Calculated properties

crystal, system, theory, remark, shortest bond length Rh-Rh [Å], longest bond length Rh-Rh [Å], bond length Rh-C (to the adsorbate) [Å]
uncovered (111) face of rhodium, "surface Rh atom (bonded to 9 Rh, and to C of the adsorbate; 0.2 Å above the adsorbate-free surface's top heavy atom) beside reacted Cr(CO)6 (split into C4CrO4 (on Rh) and 2 × CO (on Rh)), coverage 1.01 × 10¹⁴ cm⁻²", r2SCAN+rVV10, other products may be lower, 2.66, 2.79, 1.83